Simulation summary

MoCo3Si2Ge2 in P1 by rMS-RPBEl (remark: doubtful: it includes the strain energy of another functional's geometry) → energy of mixing ΔE_mix (reference states: MoCo3Si4 and MoCo3Ge4, both in space group R3) 20.10 meV/atom